Simulation summary

Crystal  Space group  Method  Computed band-gap energy [eV]
Cu3Sr  P-3  r2SCAN  0.00
Mn6CN2  I41/amd  r2SCAN+rVV10  0.00
Sc2Sr2B4O11  P-1  HSE06  5.97
Nb3CrMn2AlSi2  Amm2  r2SCAN  0.00
PdSb2O6  P-31m  HSE06  3.13
K14TeSe2P4O16  P1  HSE06  1.60
Sr3C4Te  C2/m  HSE06  1.58
BeBrF  Pbcm  rev-vdW-DF2  4.97
AlMn2AgTe4  I-42m  HSE06  2.59
Cu3Ru2  C2/m  r2SCAN  0.00
Co2SiO4 (cobalt orthosilicate)  Fddd  HSE06  4.19
FeBi2Te5  P2/m  r2SCAN+rVV10  0.00